Ga3Al2Bi4Sb (space group P1, triclinic); DFT-r2SCAN; mean nearest-neighbour (NN) distance of bismuth for a coordination number of 4: 2.750 Å
In4AlBi4Sb (space group P1, triclinic); DFT-r2SCAN; mean nearest-neighbour (NN) distance of bismuth for a coordination number of 4: 2.890 Å
Zn2Sn2AsBi2Sb (space group P1, triclinic); DFT-r2SCAN; mean nearest-neighbour (NN) distance of bismuth for a coordination number of 4: 2.828 Å
In5SnBi2SbTe (space group P1); DFT-r2SCAN; mean nearest-neighbour (NN) distance of bismuth for a coordination number of 4: 2.920 Å